Simulation summary

Compound  Symmetry  Functional  Result
Yb2AlSi2  P4/mbm  DFT-r2SCAN  √⟨u_c²⟩ of Yb at 298 K 0.072 Å; root-mean-square displacement of ytterbium perpendicular to the c axis at 298 K 0.077 Å; √⟨u_c²⟩ of Al at 298 K 0.107 Å; root-mean-square displacement of aluminum perpendicular to the c axis at 298 K 0.085 Å; √⟨u_c²⟩ of Si at 298 K 0.076 Å; root-mean-square displacement of silicon perpendicular to the c axis at 298 K 0.077 Å
NaGdO2  I41/amd  DFT-r2SCAN  √⟨u_c²⟩ of Na at 298 K 0.206 Å; root-mean-square displacement of sodium perpendicular to the c axis at 298 K 0.084 Å; √⟨u_c²⟩ of Gd at 298 K 0.069 Å; root-mean-square displacement of gadolinium perpendicular to the c axis at 298 K 0.068 Å; √⟨u_c²⟩ of O at 298 K 0.090 Å; root-mean-square displacement of oxygen perpendicular to the c axis at 298 K 0.079 Å